Calculated properties

We ran DFT (PBE) on TaTiN (space group P4/nmm) (-0.5% biaxial strain in the (100) plane) and found that its density of states within about 0.2 eV of the Fermi energy is 0.972 states/eV per atom.
We ran SevenNet-l3i5 (machine-learned potential) on Pt$_{2}$AgCu$_{5}$ (space group Cmmm) (-0.75% biaxial strain in the (010) plane) and found that its atomic volume is 14 Å³/atom.